r2SCAN run on SrAlGeH in P3m1, at 600 K finished: percentage contribution of four-phonon processes to the scattering of heat-carrying phonons = 25
r2SCAN run on gallium tin oxide (GaSnO₂) in R-3m finished: visible light transmittance of a 10 nm film = 63 %